Simulation summary

According to r2SCAN, a neutral O interstitial in Ga2Al2N2AsP in P2 (32-atom cell) (remark: doubtful) has a N(E) within ~0.4 eV of EF of 0.076 states/eV per atom.
At the SCAN level, Ge incorporated on the Al sublattice in Al2 C3 Ta5 in R-3m, No. 166 (16.7% Ge) shows a N(E) within ~0.4 eV of EF of 0.251 states/eV per atom.
At the MS2 level, N incorporated on the C sublattice (site 2 of 2) in rubidium graphite in P6/mmm, No. 191 (12.5% N) shows a N(E) within ~0.4 eV of EF of 0.203 states/eV per atom.
According to revTPSS, N incorporated on the B sublattice (site 3 of 3) in hP12-tungsten diboride (12.5% N) has a N(E) within ~0.4 eV of EF of 0.310 states/eV per atom.
At the PW91 level, a freestanding sheet of B1 Br2 N1 Y2 shows a N(E) within ~0.4 eV of EF of 0.297 states/eV per atom.
According to r2SCAN, P incorporated on the N sublattice (site 2 of 2) in C2 Hf5 N3 in C2/m, No. 12 (1 in 9) has a N(E) within ~0.4 eV of EF of 0.234 states/eV per atom.
According to PW91, Sc incorporated on the Ca sublattice in C14 CaMg2 (1 in 12) has a N(E) within ~0.4 eV of EF of 0.699 states/eV per atom.
At the LDA level, Ta incorporated on the W sublattice (site 1 of 2) in Mo1 Re1 S8 W2 in Pmm2, No. 25 (1 in 4) shows a N(E) within ~0.4 eV of EF of 0.130 states/eV per atom.
According to r2SCAN, Sb substituting for Pb in TaPbS2 in P63/mmc (1 in 8) has a N(E) within ~0.4 eV of EF of 0.284 states/eV per atom.
According to r2SCAN, Al7 As4 B1 Sb4 in Pm, No. 6 has a N(E) within ~0.4 eV of EF of 0.045 states/eV per atom and a ΔH_mix relative to B2SbAs (R3m) and Al2SbAs (R3m) of 110.5 meV per atom.
At the r2SCAN level, Y substituting for La in LaAu in Cmcm (under -0.5% of biaxial strain in the (001) plane, 25% Y) shows a N(E) within ~0.4 eV of EF of 0.734 states/eV per atom.
At the PBE level, Al4 Cu1 Ti1 in I4/mmm, No. 139 (remark: doubtful) shows a N(E) within ~0.4 eV of EF of 0.742 states/eV per atom.
According to PBE, Ga incorporated on the Si sublattice in trimolybdenum silicide in Fm-3m, No. 225 (1 in 8) has a N(E) within ~0.4 eV of EF of 0.756 states/eV per atom.
At the PBEsol level, Zn substituting for Pt (site 2 of 2) in TaPt3 in Pmmn (8.33% Zn) shows a N(E) within ~0.4 eV of EF of 0.453 states/eV per atom.
At the PBEsol level, ordered Zr0.25Ti0.75Si2 in Cm, No. 8 shows a N(E) within ~0.4 eV of EF of 0.282 states/eV per atom.
According to PBEsol, Hf incorporated on the Ti sublattice in C1 O1 Ti2 in R-3m, No. 166 (25% Hf) has a N(E) within ~0.4 eV of EF of 0.372 states/eV per atom.
At the r2SCAN level, bcc indium (remark: doubtful) shows a N(E) within ~0.4 eV of EF of 0.523 states/eV per atom.
According to LDA, a neutral Se vacancy in ZrTiS2Se2 in P-3m1 (24-atom cell) (remark: doubtful: the average over energy may be far from the value at the Fermi level itself, and can even change the other way) has a N(E) within ~0.4 eV of EF of 0.389 states/eV per atom.
At the PBEsol level, C1 Ge3 Si4 in P-43m, No. 215 shows a N(E) within ~0.4 eV of EF of 0.111 states/eV per atom and a ΔH_mix relative to SiC (F-43m) and SiGe (F-43m) of 259.6 meV per atom.
According to PBEsol, Al1 Pt3 in I4/mcm, No. 140 has a N(E) within ~0.4 eV of EF of 0.526 states/eV per atom.
At the PBEsol level, Ta3Ni2Si in Fd-3m shows a N(E) within ~0.4 eV of EF of 0.835 states/eV per atom.
At the optB86b-vdW level, Cl substituting for Te (next to 2 Hf and 1 Sn) in HfSnTe4 in Imma (6.25% Cl) (remark: doubtful: the k-mesh, or the interpolation on it, may be too coarse) shows a N(E) within ~0.4 eV of EF of 0.444 states/eV per atom.
At the PBEsol level, Cs incorporated on the Sr sublattice in Au5 Sr1 in P6/mmm, No. 191 (25% Cs) shows a N(E) within ~0.4 eV of EF of 0.345 states/eV per atom.
According to optB88-vdW, B substituting for N (site 1 of 2) in Hf4CN3 in R-3m (16.7% B) has a N(E) within ~0.4 eV of EF of 0.283 states/eV per atom.